| crystal | space group | system | theory | remark | result |
|---|---|---|---|---|---|
| monoclinic C$_4$H$_6$Mn$_2$O$_6$ | P2$_1$/c | (010) surface plane, O (out of H$_2$O) termination above 2 H (out of H$_2$O), O, C, Mn, C, HO, HO, C, Mn, C, O, H$_2$O, H$_2$O and O | r2SCAN+U+rVV10 | - | moment within spheres of topmost atoms (Mn) 3.98 μB |
| tetragonal LaMgGe | P4/nmm | (101) surface plane, La termination above Mg | DFT-r2SCAN | - | moment within spheres of topmost atoms (La) 0.39 μB |
| La3AlCrS7 | P21 | (10-1) surface, ending in 0.5 S (out of LaS) over half a plane of Cr, S, S, LaS0.5 (out of LaS) and LaS | DFT-r2SCAN | - | moment within spheres of topmost atoms (Cr) 3.09 μB |
| orthorhombic BaNd$_2$CoO$_5$ | Immm | (100) surface plane, BaNd$_2$CoO$_5$ termination above BaNd$_2$CoO$_5$ | r2SCAN+U | 4f moments left out | moment within spheres of topmost atoms (Co) 2.48 μB |
| Ce3Tl5 | Cmcm | (111) surface, ending in Ce over Ce and 3 Tl | DFT-r2SCAN | - | moment within spheres of topmost atoms (Ce) 1.23 μB |
| monoclinic Fe$_2$Al$_9$ | P2$_1$/c | (111) surface plane, Al termination above Al and 2 Al | DFT-r2SCAN | - | moment within spheres of topmost atoms (Fe) 2.36 μB |
| orthorhombic EuBi$_2$S$_4$ | Pnma | (001) surface plane, S termination above S and Eu | DFT-r2SCAN | - | moment within spheres of topmost atoms (Eu) 6.80 μB |
| monoclinic CsWCl$_6$ (cesium hexachlorotungstate(V)) | C2/c | (111) surface plane, Cl termination above Cl, Cl, Cl and Cs | r2SCAN+U+rVV10 | - | moment within spheres of topmost atoms (W) 0.63 μB |
| monoclinic BaMnB$_2$O$_5$ | P2$_1$/c | (100) surface plane, O termination above Ba | r2SCAN+U | - | moment within spheres of topmost atoms (Mn) 4.11 μB |
| rhombohedral NiPt$_2$Ag | R-3m | (10-14) surface plane, NiPt$_2$Ag termination above NiPt$_2$Ag | DFT-r2SCAN | - | moment within spheres of topmost atoms (Ni) 1.19 μB |
| LiCoF4 | P21/c | (001) surface, ending in F over F and LiCo | r2SCAN+U | - | moment within spheres of topmost atoms (Co) 3.00 μB |
| ε-Fe$_5$Al$_8$ | - | (100) surface plane, 4 Al termination above 2 Fe | DFT-r2SCAN | - | moment within spheres of topmost atoms (Fe) 2.54 μB |